Simulation summary

According to DFT-r2SCAN, ScTi5Sn3 (P63/mcm, hexagonal) has a calculated band gap with spin-orbit coupling of 0.00 eV.

According to DFT-r2SCAN, Y11Au4In9 (Cmmm) has a calculated band gap with spin-orbit coupling of 0.00 eV.

At the DFT-r2SCAN level, Sc2Ir5ZnSi2 (P4/mbm) shows a calculated band gap with spin-orbit coupling of 0.00 eV.

According to r2SCAN+rVV10, Ba2SnTe5 (Pnma) has a calculated band gap with spin-orbit coupling of 0.00 eV.